First-principles data

Sr$_{3}$Ge$_{2}$B$_{6}$O$_{16}$ (P$\bar{1}$), point defect Sb$_{\mathrm{Ge}}$ by DFT-HSE06 (remark: further charges may be stable) → (+1/-1) defect level above the top of the valence band 3.42 eV, (+1/-1) defect level below the bottom of the conduction band 3.19 eV
Ba3TiS5 (I4/mcm), K on Ba's site, site 8h at 0.16 0.66 0 by DFT-HSE06 → (+1/-1) defect level above the top of the valence band 0.35 eV, (+1/-1) defect level below the bottom of the conduction band 1.86 eV
(10$\bar{1}$) Rb$_{3}$NaTiO$_{4}$ surface (P2$_{1}$/c), Na-terminated, with Rb beneath, from the bulk band edges by DFT-r2SCAN → ionization energy 4.0 eV
h-BN (P63/mmc), N on B's site next to a vacancy of B by DFT-r2SCAN (remark: N_B–v_B(+2) may not be converged; N_B(+2) may not be converged; v_B can rearrange into a lower defect) → association energy for N$_{\mathrm{B}}^{••}$ + V$_{\mathrm{B}}^{×}$ -> (N$_{\mathrm{B}}$-V$_{\mathrm{B}}$)$^{••}$ (positive means attraction) 3.53 eV
(1$\bar{1}$0) C$_{18}$H$_{12}$F$_{4}$MnN$_{2}$O$_{6}$ surface (P$\bar{1}$), terminated by a half layer of H, with H, 2 O (out of CO$_{2}$), F (out of CF), C (out of CH) and C beneath, from the bulk band edges by r²SCAN+rVV10 → ionization energy 5.0 eV
β-Ga$_{2}$O$_{3}$ (C2/m), C$_{\mathrm{O}}$-Mg$_{\mathrm{Ga}}$ complex by DFT-HSE06 (remark: C_O–Mg_Ga(+5) has rearranged away from the named sites; C_O–Mg_Ga(+5) may not be converged; the host may rearrange around C_O–Mg_Ga(+5)) → net spin magnetic moment m$_{s}$ at defect charge +5 0 μ_B
monoclinic HfO$_{2}$, W$_{\mathrm{Hf}}$-V$_{\mathrm{Hf}}$ complex by DFT-r2SCAN (remark: W_Hf–v_Hf can rearrange into a lower defect) → lowest energy found at a separation of 4.54 Å relative to the nearest-neighbor pair (charge state -2) 1.13 eV
SrCa3O4 (Pm-3m), Ca vacancy, in the growth that favours it most by r²SCAN with HSE06 band edges → E$_{form}$ (E$_{F}$ at midgap) 0.05 eV
cinnabar HgTe, point defect Pm$_{\mathrm{Hg}}$ by r²SCAN+rVV10 with HSE06 band edges (remark: further charges may be stable; 4f levels left out) → (+1/-1) defect level above the top of the valence band 0.89 eV, (+1/-1) defect level below the bottom of the conduction band 0.07 eV
La4SiO8 (Pnma), P on Si's site, in the growth that favours it most by r²SCAN with HSE06 band edges → formation energy at the VBM for charge state +1 -3.18 eV, formation energy at the VBM for charge state -1 5.45 eV
alpha-Al$_{2}$O$_{3}$, Cl$_{\mathrm{O}}$-Y$_{\mathrm{Al}}$ complex by DFT-HSE06 → net spin magnetic moment m$_{s}$ at defect charge +2 1 μ_B, net spin magnetic moment m$_{s}$ at defect charge +1 0 μ_B
Ti$_{8}$CN$_{7}$ (Fm$\bar{3}$m), dilute solid solution of copper by DFT-r2SCAN (remark: it replaces Ti; with a chemical potential of -2.24 eV for the replaced atom) → solution energy referenced to the solute's elemental chemical potential 2.35 eV
fcc La (Fm-3m), (111) surface, ending in La over La by DFT-r2SCAN → E$_{surf}$ 0.7 J m-2
Pb$_{2}$ZrTiO$_{6}$ (I4mm) by DFT-r2SCAN → V/N 14 Å3/atom
(001) Cd$_{2}$SnAs$_{4}$ surface (Pnma), terminated by 2 As, with 2 Cd beneath by r²SCAN+rVV10 → E$_{surf}$ 0.5 J m-2
BaCuF4 (Cmc21), (010) surface, ending in F over F and Ba by DFT-r2SCAN → E$_{surf}$ 0.4 J m-2
(001) Ag$_{2}$Pd(SO$_{4}$)$_{2}$ surface (P$\bar{1}$), O-terminated, with AgO beneath, from the bulk band edges by DFT-r2SCAN → E$_{vac}$ − E$_{CBM}$ 4.8 eV
cubic BaF$_{2}$, point defect H$_{\mathrm{i}}$, defect formation energy minimized over growth conditions by r²SCAN with HSE06 band edges → formation energy at the VBM for charge state +1 -3.04 eV, formation energy at the VBM for charge state 0 2.96 eV, formation energy at the VBM for charge state -1 8.18 eV
CuIn$_{0.9}$Sc$_{0.1}$O$_{2}$ (R$\bar{3}$m), substitutionally disordered alloy by DFT-r2SCAN → E$_{mix}$ 5.2 meV per atom, regular solution parameter Ω 0.233 eV per shared site, calculated density 6.21 g/cc, unit-cell volume increase over the Vegard value 0.1 %
La6SnO12 (P-1), (111) surface, ending in 3 O over O by DFT-r2SCAN → E$_{surf}$ 0.7 J m-2
C10H15CaNO9P2 (P-1, No. 2), (001) surface plane, terminated by H over O by r²SCAN+rVV10 → outward shift δz of outer H atoms with respect to mid-slab 0.26 Å
CaPdF$_{4}$ (I4/mcm) by DFT-r2SCAN → formation enthalpy -2.8 eV per atom
3C-SiC (F-43m), As on C's site by r²SCAN with HSE06 band edges (remark: further charges may be stable) → (+1/0) defect level below the bottom of the conduction band 0.04 eV [experiment: SiC (4H, P63mc): defect level below the conduction band 127 meV (for As, donor, cubic site)]
SrSnV2O8 (C2/c), V vacancy by r²SCAN with HSE06 band edges → unpaired-electron count n$_{unp}$ at a net charge of +3 0.00, unpaired-electron count n$_{unp}$ at a net charge of +2 1, unpaired-electron count n$_{unp}$ at a net charge of +1 0.00, unpaired-electron count n$_{unp}$ at a net charge of 0 1, unpaired-electron count n$_{unp}$ at a net charge of -1 0.00, unpaired-electron count n$_{unp}$ at a net charge of -2 1